rev-vdW-DF2 run on Sn3N4 (I-43d) finished: frequency of the lowest Γ-point optical mode (negative values denote imaginary frequencies) = 83.68 cm^-1
LDA run on GeSb2S4, 2D sheet (remark: doubtful) finished: workfunction = 6.19 eV
LDA run on trigonal TaSi3C2Ge2 (P3m1, no. 156) (remark: doubtful: it includes the strain energy of another functional's geometry) finished: formation energy per atom = 0.15 eV/atom
MACE-MPA-0 (machine-learned potential) run on orthorhombic ordered Hf0.5Ti0.5NbSi2 (Pmmm, no. 47), at 10 GPa finished: mean atomic volume = 15.0 A^3/atom
PBEsol run on rhombohedral TiVCSi (R3m, no. 160) finished: formation energy per atom = -0.64 eV/atom
PBE run on marcasite-type RuSb2 finished: frequency of the lowest Γ-point optical mode (negative values denote imaginary frequencies) = 86.43 cm^-1
revPBE run on Si4GeSn3 (P2) finished: near-Fermi-level density of states (DOS, window half-width ≈ 0.2 eV) = 0.021 states/eV per atom
PBEsol run on Mg3ZnS4 (C2/m), +2.4% biaxial strain in the (010) plane, other dimensions held finished: CBM effective mass = 0.33 mₑ
PET-OMat-S (machine-learned potential) run on tetragonal CdCoO2 (P4/mmm, no. 123) (remark: not the ground state) finished: bulk modulus B_0 = 143 GPa
MACE-MPA-0 (machine-learned potential) run on tetragonal ordered GaAs0.5Sb0.5 (P-4m2, no. 115), in the In2AsSb lattice (remark: without LO-TO splitting) finished: maximum zone-center phonon frequency (no LO-TO splitting) = 177 cm^-1
SevenNet-0 (machine-learned potential) run on orthorhombic ordered Tl3Si0.5Ge0.5F7 (Cmmm, no. 65) finished: mean atomic volume = 17.9 A^3/atom
Stillinger-Weber (force field) run on HgZnTe2 (R3m), +1.2% biaxial strain in the (11-20) plane finished: frequency of the lowest Γ-point optical mode (negative values denote imaginary frequencies) = 45.50 cm^-1
r²SCAN run on FeRhNiAl (Pmmm) finished: near-Fermi-level density of states (DOS, window half-width ≈ 0.2 eV) = 0.614 states/eV per atom, ⟨v_F⟩ = 3.299 10⁵ m/s, spin polarisation in the vicinity of the Fermi level = -64.03 %, largest single-site spin moment (m_max) = 3.140 Bohr magnetons
rSCAN run on hexagonal Zr6TiTe2 (P-62m, no. 189) (remark: doubtful: it includes the strain energy of another functional's geometry) finished: formation energy per atom = -0.49 eV/atom
BLYP run on trigonal KAlTe2 (P3m1, no. 156), in the AgAlTe2 lattice (remark: doubtful) finished: near-Fermi-level density of states (DOS, window half-width ≈ 0.2 eV) = 0.279 states/eV per atom
PET-MAD-S 1.6 (machine-learned potential) run on CaHgAs (P63/mmc) finished: formation energy per atom = -0.60 eV/atom
GFN1-xTB (tight binding) run on tetragonal ordered Ga0.5Al0.5P0.25As0.75 (P-4m2, no. 115) finished: mean atomic volume = 22.6 A^3/atom
PBE run on monoclinic InGaScAlO6 (Cm, no. 8), +3% strain along [010], no Poisson relaxation finished: strain energy = 8.932 meV atom⁻¹, uniaxial stress (+ tensile, − compressive) = 7.826 GPa
PBE run on orthorhombic Y3TaO7 (Cmmm, no. 65), in the La3TaO7 lattice (remark: doubtful) finished: CBM effective mass = 0.70 mₑ
r2SCAN+rVV10 run on orthorhombic ordered SrZrSe1.5Te1.5 (Amm2, no. 38) (remark: doubtful: it includes the strain energy of another functional's geometry) finished: formation energy per atom = -1.47 eV/atom
r²SCAN run on cubic CdV2O6 (Fm-3m, no. 225) finished: computed band-gap energy = 0.27 eV
LDA run on Heusler ScCu2In finished: near-Fermi-level density of states (DOS, window half-width ≈ 0.2 eV) = 0.347 states/eV per atom, ⟨v_F⟩ = 6.297 10⁵ m/s
PBE run on monoclinic TiInN2 (C2/m, no. 12), uniaxial strain ε = -0.5% along [010] finished: mean atomic volume = 11.5 A^3/atom
r²SCAN run on matlockite (PbFCl), at 2 GPa finished: ΔV/V_0 = -3.213 %